The reaction O-H* + MoCl5 → O-MoCl4* + HCl on aminated monoclinic HfO2(001) with 3.8 × 10¹⁴ cm⁻² bridging NH2 and 3.8 × 10¹⁴ cm⁻² bridging OH (1.06 nm² surface unit cell, gas-phase pressure of 10 Pa) was studied in transition-state theory on optB88-vdW//r2SCAN+rVV10 (remark: not checked against measurements; the slab has a lower form; with estimated vibrations), where its Ea for desorption of the gaseous product (Arrhenius, 250 °C) equals 0.31 eV and its lg(k_des/s⁻¹) for gaseous product desorption, T = 250 °C equals 12.6.
Within transition-state theory on optB88-vdW//r2SCAN+rVV10, the reaction O-H* + Cu(hfac)2 → O-Cu(hfac)* + Hhfac (Cu(hfac)2 = bis(hexafluoroacetylacetonato)copper) at a full inhibitor layer of (dimethylamino)trimethylsilane (bound by SiMe3(NMe2) + H* → SiC3H9* + C2H7N; 2.8 per nm²), less one molecule per cell, on amorphous SiO2 with 4.1 OH per nm² (1.45 nm² cell, gas at 10 Pa) (remark: not checked against measurements; one patch of a glass that a learned potential made; the slab has a lower form; with estimated vibrations) is found to have an Ea for desorption of the gaseous product (Arrhenius, 250 °C) of 0.76 eV and a lg(k_des/s⁻¹) for gaseous product desorption, T = 250 °C of 11.0.
Within transition-state theory on r2SCAN+rVV10, the reaction N-H* + Cu(hfac)2 → N-Cu(hfac)* + Hhfac (Cu(hfac)2 = bis(hexafluoroacetylacetonato)copper) on amorphous Si3N4 with 4.3 NH2 and 4.3 NH per 100 Å² of surface (2.33 nm² surface unit cell, gas-phase pressure of 10 Pa) (remark: not checked against measurements; a lower, reacted state exists; its edge-sharing tetrahedra may be unusually reactive; one patch of a glass that a learned potential made; the slab has a lower form; with estimated vibrations) is found to have an Ea for desorption of the gaseous product (Arrhenius, 250 °C) of 0.83 eV, a log₁₀ of the Arrhenius prefactor for desorption of the gaseous reaction product, in s⁻¹, at 250 °C of 17.9 and a lg(k_des/s⁻¹) for gaseous product desorption, T = 250 °C of 9.9.
Within transition-state theory on optB88-vdW//r2SCAN+rVV10, the reaction Mo(PhEt)2 → Mo(PhEt)* + PhEt (Mo(PhEt)2 = bis(ethylbenzene)molybdenum) on wurtzite-structure (B4) CoO(0001) with 5.7 bridging OH per nm², standing in for the native oxide of cobalt (1.40 nm² surface unit cell, gas-phase pressure of 10 Pa) (remark: not checked against measurements; this method nearly closes the oxide's gap) is found to have an Ea for desorption of the gaseous product (Arrhenius, 250 °C) of 0.79 eV and a lg(k_des/s⁻¹) for gaseous product desorption, T = 250 °C of 9.7.
The reaction C8H18O3P* + H2 → OctPO3H2 + H* at a full inhibitor layer of octylphosphonic acid (bound by OctPO3H2 → PC8H18O3* + ½ H2; 5.0 per nm²) on clean (100) surface of TiN (1.78 nm² surface unit cell, gas-phase pressure of 10 Pa) was studied in transition-state theory on rev-vdW-DF2//r2SCAN+rVV10 (remark: r2SCAN+rVV10 missed its lab check on layers' densities and losses), where its Ea for desorption of the gaseous product (Arrhenius, 250 °C) equals 2.84 eV and its lg(k_des/s⁻¹) for gaseous product desorption, T = 250 °C equals -3.7.